Al₃Ga₅P₅As₃ (space group No. 1), V_Ga (q = 0) (site 2 of 5), 32-atom simulation cell
functional: DFT-LDA
remark: doubtful: the moment doesn't fit the electron count, so bands are partly filled on this k-mesh
computed E_LUMO − E_HOMO: 0.000 eV

BaAl (space group R-3m), Si substituting for Al, 1 in 14
functional: r²SCAN
substitutional energy: -0.52 eV

Ag₅Au₄ (100) (space group No. 139), 8.6-Å-thick slab
functional: mBEEF
computed E_gap: 0.00 eV

NbMoCN (space group P-6m2), Mn substituting for Mo, 1 in 8
functional: r²SCAN
near-Fermi-level density of states (DOS, window half-width ≈ 0.4 eV): 0.384 states/eV per atom

PdPt₈, slab cut parallel to the (110) plane, film thickness ~12 Å, {100}-oriented with respect to the parent cubic axes, Ir in place of the outermost Pt
functional: MS1
near-Fermi-level density of states (DOS, window half-width ≈ 0.2 eV): 1.452 states/eV per atom

NbW2Mo3 (space group Cmmm), (010) surface, 19.0 Å film
functional: r2SCAN+D3(BJ)-ATM
near-Fermi-level density of states (DOS, window half-width ≈ 0.2 eV): 0.792 states/eV per atom

In₂Mg₆N (space group No. 123), Al_In, on 1 of 8 sublattice sites
functional: DFT-LDA
remark: doubtful: it includes the strain energy of another functional's geometry
substitutional energy: 0.49 eV

MnVRb₂F₆ (space group No. 225), Vac_F (q = 0), 30-atom simulation cell
functional: DD-r2SCANH
computed largest gap near EF: 3.128 eV
computed E_LUMO − E_HOMO: 3.128 eV
total magnetic moment per cell: 5 Bohr magnetons
highest spin magnetic moment among all atomic sites: 4.670 Bohr magnetons